Calculated properties

When the Ho3PrS6 (100) surface in P2_1/m (S-terminated, with Ho and S beneath, from the bulk band edges) is calculated with HSE06 (remark: 4f levels left out), the EA is 4.00 eV.